Formula & Functional & Remark & Substitutional Te energy relative to the most stable Te site there [eV] & E(Te_Rh + V_Rh pair) − E(most stable Te state there) [eV] \\
\hline
Te diffusion along the Σ11 (113)[1-10] symmetric tilt grain boundary in fcc Rh & RPBE & the same calculation in r2SCAN missed its lab check & 0.00 & 0.86 \\